Computed values

PBEsol predicts that cubic Ba2GaTaO6 (space group Fm-3m) (remark: doubtful) has a me* of 1.14 m0.